Task: estimate the r²SCAN result for CuZnS$_{2}$ [R3m].
Answer: α$_{sol}$ (flat surface) 76 %, daylight transmittance at a film thickness of 10 nm 82 %, reflectivity R(λ = 633 nm) 16 %, average interband ε$_{2}$ from 800 to 2500 nm 3.0, volume-normalized absorption cross-section of a small spherical particle in water, averaged over λ = 700–1350 nm 11.0 μm² per μm³ and volume-normalized absorption cross-section of a small spherical particle in water, averaged over λ = 400–700 nm 4.3 μm² per μm³

Q: What does r²SCAN give for SrMgCoH$_{6}$ [P4/nmm]?
A: The α$_{sol}$ (flat surface) is 70 %, the daylight transmittance at a film thickness of 200 nm is 3 %, the localised surface plasmon Q factor (−ε$_{1}$/ε$_{2}$) for 555 nm light is 0.00 and the reflectivity R(λ = 555 nm) is 13 %.

Task: estimate the r²SCAN result for Sr$_{4}$Ir$_{6}$O$_{19}$ [I23] (wavelength: 633, thickness: 10).
Answer: α$_{sol}$ (flat surface) 60 %, daylight transmittance at a film thickness of 10 nm 88 %, hyperbolic bandwidth 0.00 eV, reflectivity difference ΔR between polarisations at λ = 633 nm 0 points, volume-normalized absorption cross-section of a small spherical particle in water, averaged over λ = 400–700 nm 20.6 μm² per μm³ and volume-normalized absorption cross-section of a small spherical particle in water, averaged over λ = 700–1350 nm 17.1 μm² per μm³

Task: estimate the GGA-PBEsol result for Sr$_{2}$C$_{3}$ [I$\bar{4}$3d] (wavelength: 633, thickness: 10).
Answer: α$_{sol}$ (flat surface) 60 %, daylight transmittance at a film thickness of 10 nm 93 %, hyperbolic bandwidth 0.00 eV and reflectivity difference ΔR between polarisations at λ = 633 nm 0 points

Task: estimate the r²SCAN+D4 result for Zr$_{3}$Te$_{4}$Se$_{2}$ [C2/m].
Answer: α$_{sol}$ (flat surface) 60 %, localised surface plasmon Q factor (−ε$_{1}$/ε$_{2}$) for 633 nm light 0.00, reflectivity R(λ = 633 nm) 44 % and reflectivity difference ΔR between polarisations at λ = 633 nm 28 points

Task: estimate the r²SCAN result for Hf$_{4}$V$_{3}$C$_{3}$Cl$_{7}$F [P3m1].
Answer: α$_{sol}$ (flat surface) 72 %, daylight transmittance at a film thickness of 200 nm 5 %, localised surface plasmon Q factor (−ε$_{1}$/ε$_{2}$) for 555 nm light 0.00 and reflectivity R(λ = 555 nm) 16 %